Simulation summary

formula & symmetry & theory & remark & computed bandgap [eV] & measured \\
\hline
monoclinic KBiO₂ & C2/c, #15 & G0W0 with spin-orbit coupling & - & 3.4 & - \\
tetragonal TlInSe2 & I4/mcm & DD-r2SCANH with spin-orbit coupling & - & 1.4 & band gap = 1.1 eV \\
Li3SmCl6 & R3 & HSE06 & 4f levels left out & 6.3 & - \\
triclinic Zn₇Be₈RhS₁₆ & P1, #1 & HSE06 & - & 1.7 & - \\
Ca7Ce8Re8AuH48 & R3m & r2SCAN & - & 0.0 & - \\
orthorhombic NaInS₂ & Pna2₁, #33 & HSE06 & - & 3.2 & NaInS2 (R-3m): band gap = 2.3 eV \\
rhombohedral Dy₄Se₃ & R-3m, #166 & r2SCAN+rVV10 & 4f levels left out & 0.0 & - \\
triclinic Ba₈Ni₇SnF₃₂ & P1, #1 & r2SCAN+U & - & 3.6 & - \\
tetragonal Nd₅Pt₂Bi & I4/mcm, #140 & r2SCAN & 4f levels left out & 0.0 & - \\
PbFCl-type calcium fluorobromide & - & r2SCAN+rVV10 & - & 5.7 & - \\
trigonal Sr₈Pt₇HfTe₈O₄₈ & P312, #149 & r2SCANh & - & 3.7 & - \\
tetragonal AuAsN₂ & I-42d, #122 & HSE06 & - & 0.3 & - \\